DFT results

Formula, Space group, System, Method, Remark, Defect formation enthalpy ΔH_f [eV]
ordered Zr0.5Ti0.5Zn2, F-43m, "neutral Vac(Zr) defect, 24-atom supercell, elemental reference states", r²SCAN, -, 2.9
PtCuPS2, Cmc21, "neutral S vacancy (next to 2 Cu and 2 Pt), 30-atom cell, from the pure elements", GGA-PBEsol, -, 2.3
AgCuF6, P312, "neutral Ag interstitial, 24-atom cell, from the pure elements", N12, doubtful: it includes the strain energy of another functional's geometry, -1.0
ScVCr2O6, R3, "neutral Va(Sc) defect, 40-atom supercell, elemental reference states", r²SCAN, doubtful, 6.7
Ba5GaSi2, I4/mcm, "neutral Si(i) defect, 32-atom supercell, elemental reference states", r²SCAN, -, 0.2
MgLaRu2Ge2, P4mm, "neutral Ge(Ru) defect, 24-atom supercell, elemental reference states", MS1, doubtful: it includes the strain energy of another functional's geometry, 2.0
Mn2Fe3Ni3, P4mm, "neutral Vac(Mn) defect (next to 4 Fe and 8 Ni), 32-atom supercell, elemental reference states", GGA-PBEsol, doubtful, 2.2
LaPbSbO6, P312, "neutral O vacancy, 27-atom cell, from the pure elements", AM05, doubtful: it includes the strain energy of another functional's geometry, 2.3
Mg13Co, C2/m, "neutral Vac(Mg) defect (site 1 of 5), supercell of 28 atoms, under magnesium-rich conditions", GGA-PBEsol, -, 0.7
SnPt2O6, -, "neutral Vac(Pt) defect in a sheet, 27-atom supercell, elemental reference states", DFT-LDA, doubtful: it includes the strain energy of another functional's geometry, 4.7
Ta2RhC, R-3m, "neutral Vac(C) defect, 28-atom supercell, elemental reference states", HSE, doubtful: it includes the strain energy of another functional's geometry, 2.7
Ti3Ru2, P4/mmm, "neutral Vac(Ti) defect (site 4 of 4), supercell of 40 atoms, under ruthenium-rich conditions", GGA-PBEsol, -, 2.2
CuHgInTe3, Cm, "neutral Cu(i) defect, 36-atom supercell, elemental reference states", PET-OMAD-S (machine-learned potential), -, 0.9
ScPt2Zn, I4/mmm, "neutral Vac(Zn) defect, 32-atom supercell, elemental reference states", PET-OMat-S (machine-learned potential), -, 1.4
HfTaSSe3, P3m1, "neutral S interstitial, 24-atom cell, from the pure elements", DFT-LDA, doubtful: it includes the strain energy of another functional's geometry, 0.0
β-indium(II) selenide, P6_3/mmc, "neutral Vac(Se) defect, supercell of 32 atoms, under selenium-rich conditions", rev-vdW-DF2, -, 2.2
Hf2ZrFe9, R-3m, "neutral Vac(Hf) defect, 36-atom supercell, elemental reference states", vdW-DF-C09, doubtful: it includes the strain energy of another functional's geometry, 4.5
VCl3 (vanadium trichloride), P-31m, "neutral Va(V) defect, supercell of 24 atoms, under vanadium-rich conditions", rVV10, -, 3.5
ordered CdSe0.5Te0.5, Pmm2, "neutral Vac(Te) defect (site 1 of 3), 24-atom supercell, elemental reference states", MS-B86bl, doubtful: it includes the strain energy of another functional's geometry, 2.3
Y8Si3Te4Se, R-3m, "neutral Vac(Y) defect (next to 3 Si and 3 Te), 32-atom supercell, elemental reference states", r²SCAN, -, 4.4
Ga6PAs4Sb, Pm, "neutral Sb(As) defect (site 4 of 4), 24-atom supercell, elemental reference states", AM05, doubtful: it includes the strain energy of another functional's geometry, 0.7
Ga5AlSn, P4/mmm, "neutral H(i) defect, 28-atom supercell, elemental reference states", r²SCAN, -, 1.5
Ca2Ir3PdGe4, P-4m2, "neutral Vac(Ir) defect (4-fold site), 30-atom supercell, elemental reference states", SevenNet-l3i5 (machine-learned potential), -, 0.9
WMoRuNi, Pmmm, "neutral W(Ni) defect, 32-atom supercell, elemental reference states", PET-OMat-S (machine-learned potential), -, 1.5